ReMo3S5Se3 (P3m1) / PBE+D3(BJ) / net magnetic moment μ: 0.04 Bohr magnetons per atom
Cu3NbLi4O8 (C2/m), +3% biaxial strain in the (001) plane / GGA-PBEsol / spin polarisation in the vicinity of the Fermi level: -0.09 % / average in-plane normal stress (+ tensile, − compressive): 6.136 GPa
PtSnS4 (P-3m1), +2.25% biaxial strain in the (0001) plane / PBE+D3(BJ) / average volume per atom: 20.2 A^3/atom
NbMoS4 (P-3m1) / r2SCAN+D3(BJ) / calculated band gap: 0.00 eV
CuNi (Cmmm), at 6 GPa / GGA-PBE / mean Fermi speed: 3.312 10⁵ m/s
Zr2GeO6 (P-3m1) / GGA-PBEsol / electron effective mass m*: 1.04 m0
molybdenum mononitride (MoN) (P6_3/mmc) / WC / density of states within about 0.2 eV of the Fermi energy: 0.382 states/eV per atom
Co3Al5 (Im-3m) / LDA / density of states within about 0.2 eV of the Fermi energy: 0.588 states/eV per atom / largest local spin magnetic moment μ_spin: 0.000 μ_B
Zr3Si3N8 (C2) / GLLB-SC / calculated band gap: 3.35 eV
epsilon-dititanium nitride, -1.6% biaxial strain in the (001) plane / r²SCAN / density of states within about 0.2 eV of the Fermi energy: 0.454 states/eV per atom / strain energy: 9.953 meV per atom / average in-plane normal stress (+ tensile, − compressive): -8.024 GPa
AlMn2C2 (Cmmm), on the lattice of Mn2AlB2 / GGA-PBEsol / net magnetic moment μ: 0.54 Bohr magnetons per atom
NbTaLi2Se6 (R3) / HSE06@PBE / calculated smallest direct gap: 1.106 eV
NbTaVC3 (P3m1) / LDA / ΔEf: -0.57 eV atom⁻¹
rocksalt nickel oxide, +2.4% biaxial strain in the (001) plane, other dimensions held / LDA (VWN) (remark: not the ground state) / spin polarisation in the vicinity of the Fermi level: -21.20 %
GeSi5C5Sn (Cm) / PW91 / density of states within about 0.4 eV of the Fermi energy: 0.099 states/eV per atom
Mo2SSe3, two-dimensional crystal / GFN1-xTB (tight binding) / directionally averaged hole effective mass (harmonic mean): 1.962 m0